First-principles data

## Ti3Mo3Ge2Si (P-62m)
AM05 results
volume: 15.1 Å³/atom

## LuCo2BGe (I4mm)
PBEsol results
lowest optical phonon at the zone centre (negative if imaginary): 146.4 cm⁻¹
resistivity from phonons at 300 K (in the basal plane): 17.26 μΩ cm
resistivity from phonons at 300 K (along c): 6.619 μΩ cm
electron-phonon coupling constant λ: 0.228
electrons' mean free path at 300 K: 10.53 nm

## alpha-AgGaO2, uniaxially strained by +2% along [11-20]
r2SCAN results
energy relative to the unstrained cell: 3.062 meV/atom
uniaxial stress, positive in tension: 4.016 GPa

## Ca2CuAl3 (R-3m)
rev-vdW-DF2 results
volume: 20.1 Å³/atom

## LaScOTe2 (P4/nmm)
r2SCAN results
energy of formation: -2.32 eV/atom

## HfIr2Ga (I4/mmm)
HSE03+SOC results
volume: 15.6 Å³/atom

## HfV2C3 (P-3m1)
SevenNet-l3i5 (machine-learned potential) results
volume: 10.1 Å³/atom

## Hg2Zn5S5Te2 (R3m)
HSE06 results
energy of formation: -0.61 eV/atom

## TaMoIr2 (I-4m2)
rev-vdW-DF2 results
volume: 15.4 Å³/atom

## Zr2S3Te (Pmn21)
rVV10 results
density: 4.299 g/cm³
mean distance to the nearest neighbour: 2.639 Å
lattice constant a: 3.774 Å
lattice constant b: 6.537 Å
lattice constant c: 12.72 Å
mean distance from the Zr site to its 6 nearest neighbours: 2.677 Å

## Ti2Ag2NiCuZn2 (P-4m2)
r2SCAN results
density of states within about 0.2 eV of the Fermi level: 0.649 states/eV per atom

## HfAgNiAl (P63mc), in the HfPdNiAl lattice
r2SCAN results
resistivity from phonons at 300 K (in the basal plane): 28.64 μΩ cm
resistivity from phonons at 300 K (along c): 78.09 μΩ cm
electron-phonon coupling constant λ: 0.415
electrons' mean free path at 300 K: 5.081 nm

## PdZnAgCu (P4mm)
r2SCAN+D3(BJ)-ATM+SOC results
density of states within about 0.2 eV of the Fermi level: 0.310 states/eV per atom
mean Fermi velocity: 8.219 10⁵ m/s

## Ge3SSeTe (Cm)
PBEsol results
transverse speed of sound in a polycrystal: 2.381 km/s
elastic Debye temperature: 277.8 K

## Na2Cu2ZrSe4 (C2/m), in the Na2Cu2ZrS4 lattice
r2SCAN results
density of states within about 0.2 eV of the Fermi level: 0.074 states/eV per atom

## Sn2P2Te5 (P-3m1)
LDA results
bulk modulus: 50 GPa

## HfNi2Si2 (I4/mmm), on the lattice of TiNi2Si2
PBEsol results
remark: without LO-TO splitting
top optical phonon: 544 cm-1

## Sc2In2Al3N7 (R3m)
PBEsol results
static permittivity: 34.2

## CsYIn2I4Br2 (P1)
PBEsol results
remark: without LO-TO splitting
top optical phonon: 175 cm-1

## Sr4Pt (P2/m)
HISS results
calculated band gap: 0.00 eV

## Ni3In2Ge (P6/mmm), under biaxial strain of -0.8% in the (11-20) plane
optB86b-vdW results
density of states within about 0.2 eV of the Fermi level: 0.559 states/eV per atom

## MgHfZnGa (Pmmm)
HSE06 results
volume: 17.6 Å³/atom

## Hf2MnIr (I4/mmm)
r2SCAN results
volume: 16.5 Å³/atom

## In2Al5P3As4 (R3m), uniaxially strained by -1.5% along [0001]
PBEsol results
calculated band gap: 1.22 eV

## Ag2BaSrSb2 (P-4m2), in the Na2BaSrSb2 lattice
DD-r2SCANH results
calculated smallest direct gap: 0.891 eV

## Ta3P5 (Cmcm), under biaxial strain of -1.5% in the (010) plane
PET-MAD-S 1.6 (machine-learned potential) results
lowest optical phonon at the zone centre (negative if imaginary): 33.62 cm⁻¹

## CsAgPdO2 (C2/m)
PBEsol results
energy of formation: -0.46 eV/atom

## Sc2NS (P63/mmc)
r2SCAN results
density of states within about 0.2 eV of the Fermi level: 0.397 states/eV per atom

## RbNa2Sc3Te6 (Cm)
HSE06 results
lowest optical phonon at the zone centre (negative if imaginary): 64.53 cm⁻¹

## Cs2Ba2AsSb (P4mm)
PET-OMAD-S+D3(BJ) (machine-learned potential) results
volume: 43.8 Å³/atom

## HfS2 (R-3m)
SevenNet-l3i5+D3(BJ) (machine-learned potential) results
volume: 22.1 Å³/atom

## KNbO2 (R3m)
r2SCAN results
volume: 12.7 Å³/atom